Q: What does DFT-HSE06 give for Na2GeO3 (Cmc2_1, orthorhombic)?
A: The electron effective mass is 0.43 m_e.

Q: What does revTPSS give for CuCNSe (R3m, rhombohedral)?
A: The electron effective mass is 0.44 m_e.